Computed values

SiO<sub>2</sub>(101) (α-cristobalite, 4.9 NH<sub>2</sub>/nm²), band of the symmetric N-H stretch of weakly hydrogen-bonded NH2 bonded to Si (the lower in wavenumber of 2 such; 4 modes per cell) at the reacting site before the step N-H* + HfCl4 → N-HfCl3* + HCl, cell area 1.6 nm² | rev-vdW-DF2 (remark: one of several forms of this termination) | mean bond distance of the stretching bonds: 1.028 Å